DFT results

With PBE+U, we obtain for Cr$_2$CuO$_4$ (space group P2$_1$/c) a calculated density of 5.42 g cm⁻³. As measured, Cr2CuO4 (phase not stated) has a density of 5.4 g/cm³ (tetragonal crystals).
With GGA-PBE, we obtain for BIrPd (space group Fdd2) a heat of formation of -0.28 eV atom⁻¹.
With r²SCAN, we obtain for O$_2$Te (space group P4$_1$2$_1$2) a calculated density of 5.05 g cm⁻³, a formation energy with respect to competing phases of -64 meV atom⁻¹ and an atomisation energy per atom of 3.71 eV atom⁻¹. Experimentally, it has a density of 6 g/cm³ (paratellurite, 293 K) and a cohesive energy of 3.57 eV per atom (heats of formation).
Calculations on Be$_{11}$C$_4$N$_2$ (space group P$\bar{4}$m2) with diffusion Monte Carlo on cohesion (with LDA's fixed nodes) yield a diffusion Monte Carlo cohesive energy of 5.02 eV atom⁻¹.
With r2SCAN0, we obtain for anhydrite (CaSO4) (space group Cmcm) a heat of formation of -2.44 eV atom⁻¹. Experimentally, it has a formation enthalpy of -342.76 kcal/mol (anhydrite, insoluble).
With r²SCAN, we obtain for Cu$_5$Ge$_5$Lu$_2$Sc$_3$ (space group R3m) a V/N of 17.1 Å^3/atom.
Calculations on CaNiO2 (space group R-3m) with r2SCAN+U yield a calculated density of 4.88 g cm⁻³ and a formation energy with respect to competing phases of 57 meV atom⁻¹.
With r²SCAN, we obtain for MnNi$_4$Th (space group F$\bar{4}$3m) a modulus of elasticity in shear of 57 GPa and a modulus of elasticity of 151 GPa.
With r²SCAN, we obtain for Al$_4$CoLiNb (space group P4/mmm) (no spin) a B$_0$ of 117 GPa.
Calculations on Li4Sr3Si2N6 (space group C2/m) with r²SCAN yield a heat of formation of -1.00 eV atom⁻¹.
Calculations on Li$_2$MgPb (space group Fm$\bar{3}$m) with GGA-PBE yield a heat of formation of -0.26 eV atom⁻¹.
With r2SCAN0, we obtain for Cl$_6$Rb$_2$Th (space group P$\bar{3}$m1) a heat of formation of -2.49 eV atom⁻¹.